Calculated properties

Calculations on Ag$_8$SeCl$_6$ [R-3, #148] with HSE06 yield a computed electronic band gap of 1.40 eV.
With HSE06, we obtain for NaAl5Ti2O12 [Pbam] a computed electronic band gap of 4.50 eV.
Calculations on ZrVO$_4$ [P2/c, #13] with HSE06 yield a computed electronic band gap of 2.93 eV.
With r²SCAN, we obtain for MgCoPd$_6$ [P4/mmm, #123] a computed electronic band gap of 0.00 eV.